1. H interstitial in amorphous In-Nb-O (In:Nb = 5:1), averaged over sites: HSE06 + transition-state theory with r2SCAN prefactors (remark: a learned potential made the glass; not checked against measurements) log10 of the proton hop rate (s⁻¹) to another O, lowest-barrier hop, charge state +1, 100 °C 5.2, log10 of the proton hop rate (s⁻¹) to another O, lowest-barrier hop, charge state +1, 250 °C 7.4, log10 of the proton hop rate (s⁻¹) to another O, lowest-barrier hop, charge state +1, 400 °C 8.6
2. gas-phase ligand exchange NbCp(CO)4 + AlCl3 → NbCl(CO)4 + AlCpCl2: PBE0-D3(BJ) on a saddle from the learned potential OrbMol-v2 (remark: not checked against measurements; DFT didn't confirm this saddle) transition-state energy without ZPE or thermal corrections vs. the free reactants (singlet route, step 2 of 2) 36.3 kJ/mol
3. reactant complex of the gas-phase abstraction Al(CH3CH(CH3)O)(CH3)2 + H → Al(CH3CH(CH3)O)(CH2)(CH3) + H2, calculated as a doublet: PBE0-D3(BJ)//ωB97X-D3(BJ) (remark: not checked against measurements) ΔH_298 with respect to the isolated reactants -31.7 kJ/mol
4. amorphous oxide with a metal composition of In:Ga:Zn = 1:2:1, O atom (bonded to 1 Ga and 2 Zn; 3.16 Å from the defect) at an O vacancy (charge +2; the missing O was bonded to 1 In and 2 Ga; nearest metals Ga at 2.0 Å, In at 2.4 Å, Ga at 3.0 Å, Ga at 3.1 Å and Ga at 3.2 Å): r²SCAN (remark: not checked against measurements; a learned potential made the glass; without the cell's charged background, about 0.2 eV higher per unit of positive charge; with the core hole its sign may differ) O 1s BE shift (initial state only) vs. mean O BE of the defect-free film -0.11 eV, initial-state ΔBE(O 1s) vs. the same atom without the defect 0.12 eV
5. amorphous oxide with a metal composition of In:Ga:Zn = 5:1:6, O atom (bonded to 2 In and 2 Zn; 3.28 Å from the defect) at an O vacancy (charge 0; the missing O was bonded to 2 In and 2 Zn; nearest metals In at 1.6 Å, In at 1.9 Å, Zn at 2.3 Å, Zn at 2.7 Å and Zn at 2.9 Å): HSE06 on r2SCAN geometries (remark: such values missed their lab check; a learned potential made the glass; the sign means little, as η is near 1) ¹⁷O C_Q -2.42 MHz
6. gaseous CrCp(CO)2(NO)⁺, doublet, cation of: dicarbonyl(cyclopentadienyl)(nitrosyl)chromium: ωB97X-D3(BJ) Hirshfeld charge q(Cr) 0.43 e, Hirshfeld charge on the Cp ligand 0.26 e, net Hirshfeld charge of each carbonyl (CO) ligand 0.17 e, qH(NO) -0.03 e, Hirshfeld atomic spin population of chromium 1.63, total Hirshfeld spin population of the C5H5 fragment 0.01
7. InAlP2 (space group P-4m2), interstitial Pt: HSE06 (remark: a lower state may be missing; spin-orbit coupling matters here, and is left out; less sure for a partly filled d or f shell; this method missed its lab check) transition level ε(+/0) measured from the VBM 0.47 eV, transition level ε(+/0) measured down from the CBM 1.79 eV
8. bixbyite indium oxide, Sn_In-V_In complex, In sites with 6 O ligands, mean bond length 2.18 Å, and 6 O ligands, mean bond length 2.19 Å, net spin moment 1 μB when the charge is -1 and 0 μB when it is -2, metastable geometry at charge -2: r²SCAN (remark: one charge is never the lowest (negative U); the host also self-traps holes; from an extrapolated curve; such barriers missed their lab check, and real ones can be far lower) ΔEb for hole capture, q = -2 (classical, from potential energy curves along the configuration coordinate) 0.22 eV